Calculated properties

gas-phase ion-pair formation e⁻ + TaCl3(OMe) → TaCl2(OMe)⁺ + Cl⁻ + e⁻ | ωB97M-V//ωB97X-D3(BJ) (remark: not checked against measurements) | thermochemical threshold at 0 K 7.61 eV
amorphous In-Ga-Zn oxide (In:Ga:Zn = 1:3:2), In atom (bonded to 5 O; 2.63 Å from the defect) at interstitial H (charge -1; as a hydroxyl; nearest metals Zn at 2.6 Å, In at 2.6 Å, In at 2.7 Å, Ga at 3.0 Å and Ga at 3.1 Å) | LAK on r2SCAN geometries (remark: such values missed their lab check, which had only other elements; a learned potential made the glass; metals trap two of the electrons, and in HSE06 such forms are almost never as stable as charge +1) | ¹¹⁵In C_Q -436 MHz
amorphous In2O3, In atom (bonded to 6 O; 3.97 Å from the defect) at an O vacancy holding two H (charge 0; as two H on metals; the missing O was bonded to 4 In; nearest metals In at 2.0 Å, In at 2.2 Å, In at 2.3 Å, In at 2.6 Å and In at 3.7 Å) | HSE06 on r2SCAN geometries (remark: such values missed their lab check, which had only other elements; a learned potential made the glass) | ¹¹⁵In C_Q -123 MHz
dissociation of adsorbed HCl into Cl* and H* on Mo(110) at a Cl precoverage of 8.0 nm⁻², 1.12 nm² cell | harmonic transition-state theory on optB88-vdW//rev-vdW-DF2 (remark: the same calculation in rev-vdW-DF2 missed its lab check on clean surfaces' barriers; the layer rearranges into a higher form than its reference, and a lower one may exist; any barrier to entering the layer is left out; the saddle is mainly another motion than the bond's breaking) | log10 of the reactive sticking probability at 300 °C, assuming no blocking by the layer -3.7